DFT results

1. ordered SnS1.5Se0.5 (space group P3m1), -0.75% biaxial strain in the (0001) plane: PBE+D3(BJ) lattice constant a 3.685 Å, lattice constant c 23.62 Å, density 4.932 g/cm³, mean distance to the nearest neighbour 2.606 Å, shortest distance from Se to its first shell of neighbours 2.685 Å, longest distance from Se to its first shell of neighbours 2.687 Å